Computed values

monoclinic gadolinium cobalt boride (GdCoB₂) (Cc); PET-OMat-S (machine-learned potential); θ_D from the mean sound velocity: 366.6 K
monoclinic scandium palladium germanide (Sc₃PdGe₃) (C2/m), (001) surface, film thickness 12.3 Å; DFT-r2SCAN; N(E) within ~0.2 eV of E_F: 0.673 states/eV per atom
monoclinic barium strontium tantalum oxide (Ba₂SrTaO₆) (P2₁/c); DFT (LDA); N(E) within ~0.4 eV of E_F: 0.950 states/eV per atom
orthorhombic tungsten titanium carbide (WTiC₂) (Pmm2), neutral Ti antisite on the W site (TiW), 32-atom supercell, referenced to the pure elements; r²SCAN+D3(BJ)-ATM+SOC (remark: doubtful: it includes the strain energy of another functional's geometry); energy of formation: -0.57 eV
MgZrTiO5 (C2/m), (100) surface, 10.0 Å film; LAK (remark: doubtful: it includes the strain energy of another functional's geometry); surface energy σ: 1.55 J m⁻²
M-carbon (C) (C2/m), neutral C vacancy (VC) (site 4 of 4), periodic cell with 32 atoms; PBEsol+D3; theoretical largest spacing between adjacent energy levels near the Fermi level: 1.420 eV; theoretical ε(lowest unoccupied) − ε(highest occupied): 0.148 eV; vs measured: undoped C (diamond, Fd-3m): band gap = 5.4 eV (298 K)
Ti2CrAg (P4/mmm), (110) surface, 8.5 Å film; DFT-PBEsol; surface energy σ: 2.07 J m⁻²
tetragonal magnesium platinum palladium antimonide (MgPt₄PdSb) (P4/mmm), neutral Pt-site vacancy (VPt), periodic cell with 28 atoms; AM05; N(E) within ~0.4 eV of E_F: 0.456 states/eV per atom
NbCuSn (Pnma), (001) surface, 11.8 Å film; DFT-HSE06 (remark: doubtful: it includes the strain energy of another functional's geometry); surface energy σ: 1.60 J m⁻²
tetragonal scandium aluminum germanide (ScAlGe) (P4/nmm); r²SCAN+SOC; theoretical band gap E_g: 0.00 eV
rhombohedral intermetallic Sc₄PtCu₂Ga (R3̄m); DFT-PBEsol; V/N: 17.1 Å³/atom
orthorhombic NaNpCO₅ (Pmn2₁); DFT-r2SCAN; highest spin moment of any atom: 1.556 μ_B
Ba6Ni5O15 (R32), Au substituting for Ni (site 2 of 3), 1 in 5; DFT-HSE06; theoretical ε(lowest unoccupied) − ε(highest occupied): 1.655 eV; total magnetic moment per cell: 3 μ_B; highest spin moment of any atom: 1.691 μ_B
tetragonal calcium cadmium mercury germanide (Ca₄CdHg₃Ge₄) (I4̄2m); DFT-PBEsol; ΔH_f: -0.46 eV atom⁻¹
monoclinic ordered PdGe₀.₅Si₀.₅ (P2₁), (100) surface, film thickness 9.8 Å; DFT-PBEsol; N(E) within ~0.2 eV of E_F: 0.320 states/eV per atom
Ru2RhCoAl4 (R3m), (11-20) surface, 4.2 Å film; DFT-r2SCAN; net magnetization: 0.31 Bohr magnetons per atom
tetragonal Ti₄NO (I4₁md); DFT-HSE06; theoretical band gap E_g: 0.00 eV
tau-Co₂₀Al₃B₆, Br on the B site (BrB), substituted fraction x = 1/6; DFT-r2SCAN; energy of substitution: 4.76 eV
UCrC2 (Pnma), B substituting for C (6-fold site), 1 in 16; DFT-r2SCAN; energy of substitution: 0.89 eV
NaBiHf2O6 (C2/m), neutral O vacancy (3-fold site), 30-atom cell, from the pure elements; DFT-HSE06 (remark: doubtful: it includes the strain energy of another functional's geometry); energy of formation: 4.45 eV
ThCr2Si2-type TbIr₂Si₂; HISS; theoretical band gap E_g: 0.00 eV
rhombohedral intermetallic Co₃PdNi (R3m), Fe on the Co site (FeCo) (next to 9 Co and 3 Ni), Fe doping level: 16.7%; DFT-PBEsol (remark: doubtful: differences from other cells or methods may come from unequal k-meshes, smearings or other settings); total magnetic moment per cell: 12.88 μ_B
AlCu (P21/m), (010) surface, 10.0 Å film; DFT-PBEsol; electron work function: 4.72 eV
tetragonal intermetallic Th₂Pd₂In (P4/mbm), Ga on the In site (GaIn), substituted fraction x = 1/6; DFT-HSE06; N(E) within ~0.4 eV of E_F: 0.562 states/eV per atom
rhombohedral InFeB₂O₆ (R3̄), Pb on the In site (PbIn), substituted fraction x = 1/4; MN15-L (remark: not the ground state; doubtful: the run may have ended in a false, metastable or unconverged electronic or spin state); total magnetic moment per cell: 5 μ_B; highest spin moment of any atom: 1.420 μ_B
intermetallic ScPtAgZn, (110)-oriented slab, t ≈ 9 Å, outermost Ag atoms replaced with Cd; DFT-PBEsol; electron work function: 3.99 eV
triclinic Hg₄SeTe₂S (P1); SevenNet-l3i5+D3(BJ) (machine-learned potential); V/N: 30.6 Å³/atom
monoclinic magnesium mercury zinc sulfide (Mg₂Hg₂ZnS₅) (Cm), I on the S site (IS) (next to 2 Hg, 1 Mg and 1 Zn), substituted fraction x = 1/15; PET-OMat-S (machine-learned potential); energy of substitution: 0.55 eV
monoclinic lanthanum yttrium arsenide (La₅YAs₆) (C2/m), (010) surface, film thickness 19.3 Å; vdW-DF3-opt1; N(E) within ~0.2 eV of E_F: 0.210 states/eV per atom
cubic calcium indium oxide (Ca₃InO) (Pm3̄m); DFT-PBEsol; N(E) within ~0.4 eV of E_F: 0.550 states/eV per atom
orthorhombic intermetallic TiNbRu₃Al (Amm2), (010) surface, film thickness 6.4 Å; rMS-RPBEl; electron work function: 4.43 eV
Cm3CdO4 (R-3m), neutral Cm-on-Cd antisite, 32-atom cell; DFT-r2SCAN (remark: doubtful); N(E) within ~0.4 eV of E_F: 0.290 states/eV per atom; spin polarization ratio near the Fermi energy: -0.60 %